Computed values

| crystal | functional | remark | result |
|---|---|---|---|
| amorphous HfO₂ covered by crystalline Mo₃TaN₄, interfacial oxygen 7 nm⁻² | r²SCAN with HSE06 band edges | a learned potential made the glass; doubtful | hole injection barrier 2.599 eV |
| amorphous HfO₂ covered by crystalline VN, interfacial oxygen 2 nm⁻² | r²SCAN with HSE06 band edges | a learned potential made the glass; doubtful | hole injection barrier 3.238 eV |
| 4H-SiC–amorphous Hf₀.₈Ca₀.₂O₁.₈ interface | r²SCAN with hybrid band edges | a learned potential made the glass | hole tunneling barrier 2.389 eV |
| amorphous HfO₂ covered by Ta₃Si | r²SCAN with HSE06 band edges | a learned potential made the glass; doubtful | hole injection barrier 4.058 eV |
| amorphous HfO₂ covered by Hf₃Ta | r²SCAN with HSE06 band edges | a learned potential made the glass; doubtful | hole injection barrier 4.345 eV |
| amorphous ZrO₂ covered by Fe₃Ta | r²SCAN with HSE06 band edges | a learned potential made the glass; doubtful | hole injection barrier 3.891 eV |
| amorphous ZrO₂ covered by Ta₃Ca | r²SCAN with HSE06 band edges | a learned potential made the glass; doubtful | hole injection barrier 4.319 eV |
| amorphous Al₂O₃ covered by crystalline Nb₃TiN₄ | r²SCAN with HSE06 band edges | a learned potential made the glass; doubtful | hole injection barrier 4.979 eV |
| amorphous Al₂O₃ covered by crystalline Ta₃Al | r²SCAN with HSE06 band edges | a learned potential made the glass; doubtful | hole injection barrier 4.454 eV |
| GaN–amorphous Al₀.₈Hf₀.₂O₁.₆ interface | r²SCAN with hybrid band edges | a learned potential made the glass | hole tunneling barrier 1.494 eV |
| amorphous HfO₂ covered by crystalline ScTaN₂, interfacial oxygen 7 nm⁻² | r²SCAN with HSE06 band edges | a learned potential made the glass; doubtful | hole injection barrier 3.27 eV |
| amorphous Al₂O₃ covered by In₃La | r²SCAN with HSE06 band edges | a learned potential made the glass; doubtful | hole injection barrier 4.649 eV |
| amorphous SiO₂ covered by Tl | r²SCAN with HSE06 band edges | a learned potential made the glass; doubtful | hole injection barrier 5.637 eV |
| crystalline Mo3ScN4 on amorphous HfO2 with 4.5 O/nm² between them | r²SCAN with HSE06 band edges | a learned potential made the glass; doubtful | hole injection barrier 2.937 eV |
| crystalline Al3Mo on amorphous HfSiO4 | r²SCAN with HSE06 band edges | a learned potential made the glass; doubtful | hole injection barrier 4.759 eV |
| amorphous Al₂O₃ covered by crystalline NbN, interfacial oxygen 2 nm⁻² | r²SCAN with HSE06 band edges | a learned potential made the glass; doubtful | hole injection barrier 3.666 eV |